First-principles data

Within PBEsol, Si: the Si(001) surface with 1 Cl, 1 P, 1 Si and 2 H added, structure 1c9a9d is found to have an energy relative to the initial configuration of -0.22 eV.

HfO2: monoclinic HfO2 with 1 C and 2 F added, structure 485142 was studied in DFT-r2SCAN, where its energy relative to the initial configuration equals -3.17 eV.

TiN: the TiN(001) surface with 2 Cl and 1 H added, and 1 Ti removed, structure bf5c81 was studied in DFT-r2SCAN, where its energy relative to the initial configuration equals -1.33 eV.

Within DFT-r2SCAN, 4H-SiC with the addition of 2 O and 1 H (structure 263493) is found to have an energy relative to the initial configuration of -1.80 eV.